Simulation summary

[PBE+D3(BJ)] W2MoVS8 (Pmm2), Nb substituting for W (site 2 of 2), 1 in 4: D(E) averaged from about 0.4 eV below to about 0.4 eV above E_F = 0.314 states/eV per atom, DOS spin polarization near E_F = -0.90 %, cell spin magnetic moment = 0.101 μB, largest local spin magnetic moment μ_spin = 0.034 μB
[PBE+D3(BJ)] ZnCdSi2Bi4 (I-4): D(E) averaged from about 0.4 eV below to about 0.4 eV above E_F = 0.116 states/eV per atom
[TPSS] ScLiSn (F-43m, No. 216), point defect Vac(Sc)[0], 24 atoms per supercell: D(E) averaged from about 0.4 eV below to about 0.4 eV above E_F = 0.388 states/eV per atom
[DFT (PBE)] ordered Na0.5Li0.5Pt2 (F-43m, No. 216), point defect Mg(Na), 1 in every 4 substituted: D(E) averaged from about 0.4 eV below to about 0.4 eV above E_F = 0.381 states/eV per atom
[DFT (PBEsol)] MnP-type PdSi, point defect Pd(i)[0], 32 atoms per supercell: D(E) averaged from about 0.4 eV below to about 0.4 eV above E_F = 0.270 states/eV per atom
[DFT (PBEsol)] fluorite-type NbH2 (Fm-3m, No. 225): D(E) averaged from about 0.4 eV below to about 0.4 eV above E_F = 0.362 states/eV per atom
[r2SCAN+SOC] W2AlGaB2 (C2, No. 5), point defect Pb(Al), 1 in every 5 substituted: D(E) averaged from about 0.4 eV below to about 0.4 eV above E_F = 0.214 states/eV per atom
[DFT (PBEsol)] Hf2Ge (I4/mcm), neutral Hf vacancy, 24-atom cell: D(E) averaged from about 0.4 eV below to about 0.4 eV above E_F = 0.655 states/eV per atom
[r2SCAN meta-GGA] Ti3C2Si MAX phase, point defect Vac(Ti)[0] (6-fold site), 48 atoms per supercell: D(E) averaged from about 0.4 eV below to about 0.4 eV above E_F = 0.260 states/eV per atom
[DFT (PBEsol)] Pd3Pt5 (I4/mmm, No. 139) (remark: doubtful): D(E) averaged from about 0.4 eV below to about 0.4 eV above E_F = 1.519 states/eV per atom
[DFT (PBEsol)] W2Si3C5 (P3m1, No. 156): D(E) averaged from about 0.4 eV below to about 0.4 eV above E_F = 0.357 states/eV per atom
[optB86b-vdW] CoNiSi4 (P4/mmm), neutral Si vacancy, 24-atom cell: D(E) averaged from about 0.4 eV below to about 0.4 eV above E_F = 0.310 states/eV per atom
[DFT (PBE)] GeSi3C3Sn (R3m, No. 160): D(E) averaged from about 0.4 eV below to about 0.4 eV above E_F = 0.134 states/eV per atom
[DFT (PBEsol)] δ3-MoN: D(E) averaged from about 0.4 eV below to about 0.4 eV above E_F = 0.407 states/eV per atom
[r2SCAN+SOC] Ti3Hf2C2N3 (R3m, No. 160): D(E) averaged from about 0.4 eV below to about 0.4 eV above E_F = 0.294 states/eV per atom
[DFT (PBEsol)] A15 V3Si (Pm-3n, No. 223), point defect Mn(V), 1 in every 24 substituted: D(E) averaged from about 0.4 eV below to about 0.4 eV above E_F = 1.180 states/eV per atom
[rSCAN] Nb2CP MAX phase, point defect Mo(Nb), 1 in every 16 substituted: D(E) averaged from about 0.4 eV below to about 0.4 eV above E_F = 0.348 states/eV per atom
[vdW-DF-C09] LiFeP (P4/nmm): D(E) averaged from about 0.4 eV below to about 0.4 eV above E_F = 0.571 states/eV per atom
[DFT (PBE)] Ti2InC (P63/mmc), neutral Ti-on-In antisite, 32-atom cell: D(E) averaged from about 0.4 eV below to about 0.4 eV above E_F = 0.560 states/eV per atom
[r2SCAN meta-GGA] AgInSe2 (P4/nmm, No. 129), point defect Vac(Ag)[0], 32 atoms per supercell: D(E) averaged from about 0.4 eV below to about 0.4 eV above E_F = 0.302 states/eV per atom
[r2SCAN meta-GGA] Mo3CrN4 (P-3m1, No. 164), substitutional vanadium on the Cr site, 1 in every 4 substituted (remark: doubtful): D(E) averaged from about 0.4 eV below to about 0.4 eV above E_F = 0.361 states/eV per atom, DOS spin polarization near E_F = -4.77 %, cell spin magnetic moment = 5.456 μB, largest local spin magnetic moment μ_spin = 2.167 μB
[r2SCAN meta-GGA] Hf4C3N (R-3m, No. 166): D(E) averaged from about 0.4 eV below to about 0.4 eV above E_F = 0.129 states/eV per atom
[AM05] TaSi4C5 (R3m, No. 160), point defect B(C) (site 5 of 5), 5% B-doped: D(E) averaged from about 0.4 eV below to about 0.4 eV above E_F = 0.226 states/eV per atom
[RPBE] ordered Zr0.5Ti0.5Si2 (F222, No. 22): D(E) averaged from about 0.4 eV below to about 0.4 eV above E_F = 0.341 states/eV per atom
[r2SCAN meta-GGA] KFeF3 (I4/mcm, No. 140), point defect O(i)[0], 30 atoms per supercell: D(E) averaged from about 0.4 eV below to about 0.4 eV above E_F = 0.227 states/eV per atom, DOS spin polarization near E_F = -100 %, cell spin magnetic moment = 26 μB, largest local spin magnetic moment μ_spin = 3.623 μB
[DFT (PBE)] Si4Ge3C (P-43m, No. 215): D(E) averaged from about 0.4 eV below to about 0.4 eV above E_F = 0.096 states/eV per atom, highest Γ-point phonon frequency of the simulation cell = 547.0 cm-1, E_mix (ref. SiGe and SiC, both F-43m) = 268.2 meV/atom
[DFT (PBE)] Co3NiSi8 (Pmmm, No. 47), point defect As(Si) (next to 4 Co), 1 in every 16 substituted: D(E) averaged from about 0.4 eV below to about 0.4 eV above E_F = 0.265 states/eV per atom
[WC] TaVN2 (Cm) (remark: doubtful): D(E) averaged from about 0.4 eV below to about 0.4 eV above E_F = 0.243 states/eV per atom
[DFT (PBEsol)] Ta2N (P-3m1, No. 164), point defect P(N), 1 in every 9 substituted: D(E) averaged from about 0.4 eV below to about 0.4 eV above E_F = 0.411 states/eV per atom
[DFT (PBE)] WP (P-6m2, No. 187): D(E) averaged from about 0.4 eV below to about 0.4 eV above E_F = 0.368 states/eV per atom
[PBE+D3(BJ)] WVS2Se2 (P-6m2), neutral W vacancy, 24-atom cell (remark: doubtful: the average over energy may be far from the value at the Fermi level itself, and can even change the other way): D(E) averaged from about 0.4 eV below to about 0.4 eV above E_F = 0.598 states/eV per atom
[r2SCAN meta-GGA] Ti2NbAl9 (P-1, No. 2), point defect Vac(Al)[0] (site 2 of 4), 24 atoms per supercell: D(E) averaged from about 0.4 eV below to about 0.4 eV above E_F = 0.490 states/eV per atom